At the r2SCAN+rVV10 with HSE06 band edges level, a beryllium substitutional on arsenic in monoclinic diarsenic triselenide (occupying the 4e lattice site, which has 3 selenium nearest neighbours at 2.42 Å on average, grown to best favour this defect, with beryllium and arsenic chemical potentials of -1.88 eV and -0.34 eV measured from their elemental values) (remark: the defect may not keep this charge in a larger cell; not checked against measurements) shows a formation energy at the VBM for charge state +2 of 1.57 eV. According to r2SCAN+rVV10 with HSE06 band edges, a bismuth substitutional on sulfur in stibnite diantimony trisulfide (Wyckoff position 4c, coordinated by 3 Sb at an average distance of 2.75 Å, most favourable growth conditions, Δμ_Bi = -0.34 eV and Δμ_S = -0.53 eV relative to the elemental phases) (remark: an unsure finite-size correction; not checked against measurements) has a formation energy at the VBM for charge state +7 of -1.99 eV. At the r2SCAN with HSE06 band edges level, lanthanum at a substitutional site in diamond cubic elemental silicon [Fd-3m, no. 227] (under the most favourable growth conditions for the dopant, Δμ_La = -2.09 eV and Δμ_Si = 0 eV relative to the elemental phases) (remark: not converged with the cell's size; not checked against measurements) shows a formation energy at the VBM for charge state +2 of 4.11 eV. At the r2SCAN with HSE06 band edges level, a gadolinium substitutional on aluminum in InAl3P4 [P-43m, no. 215] (chemically ordered alloy, growth conditions giving the lowest formation energy, Δμ(Gd) = -2.93 eV, Δμ(Al) = -0.74 eV with respect to elemental Gd and Al) (remark: not converged with the cell's size; the defect may not keep this charge in a larger cell; the guest's 4f shell is frozen; not checked against measurements) shows a formation energy at the VBM for charge state +1 of 2.43 eV, a formation energy at the VBM for charge state -1 of 4.80 eV and a formation energy at the VBM for charge state -2 of 7.83 eV.